Formula & Symmetry & lab value & Functional & Result \\
\hline
monoclinic tungstic oxide & P2$_{1}$/c & WO3 (triclinic, P-1): density = 7.16 g/cm³, cohesive energy = 6.3084 eV per atom (0 K) & r²SCAN & volumetric mass density 7.25 g/cm³; energy relative to competing phases -60 meV atom⁻¹; atomisation energy per atom 6.42 eV per atom \\
Ba3SrCa2W2O12 & P1 & - & r²SCAN & atomic volume 14.6 Å³/atom \\